wurtzite Al0.67Sc0.33N containing 16.7 at.% gallium relative to total cations, (0001) film at 0% biaxial strain, one quasi-random Al24Sc16Ga8N48 cell, uniform polarization reversal through the layered hexagonal structure by DFT (PBEsol) (remark: not checked against measurements) → switching barrier 230.5 meV per formula unit, energy of the reversed state relative to the start, with the dopants left in place 1.9 meV per formula unit
polar orthorhombic ZrO2 (space group 29) with cation-site In at 12.5% and compensating O vacancies on 3.12% of the O sublattice, stress-free, one quasi-random Zr28In4O62 cell, uniform polarization reversal with oxygen crossing the cation planes, through Pbcm by DFT (r2SCAN) (remark: not checked against measurements) → switching barrier 140.5 meV per formula unit, energy of the reversed state relative to the start, with the dopants left in place 6.9 meV per formula unit, spontaneous polarization (half the charge switched along c) 70.0 μC/cm²
(Zn, Si)-codoped w-AlN with Zn on 8.33% and Si on 8.33% of cation sites, (0001) film at +3% biaxial strain, one quasi-random Al40Zn4Si4N48 cell, uniform polarization reversal through the layered hexagonal structure by DFT (PBEsol) (remark: not checked against measurements) → switching barrier 215.8 meV per formula unit, energy of the reversed state relative to the start, with the dopants left in place 0.8 meV per formula unit, spontaneous polarization (half the charge switched along c) 121.2 μC/cm²
wurtzite GaN with La on 8.33% of the cation sites, stress-free, one quasi-random Ga44La4N48 cell, uniform polarization reversal through the layered hexagonal structure by DFT (LDA) (remark: not checked against measurements) → switching barrier 424.6 meV per formula unit, energy of the reversed state relative to the start, with the dopants left in place 1.2 meV per formula unit, spontaneous polarization (half the charge switched along c) 128.6 μC/cm²